Calculated properties

According to HSE06 at r2SCAN's lattice, B on Ga's site next to Te on As's site in zinc-blende GaAs [F-43m] (charge +1, C3v symmetry) has a B–As separation averaged over 3 neighbours of the defect's boron atom (64-site supercell, single-k-point sampling) of 2.142 Å.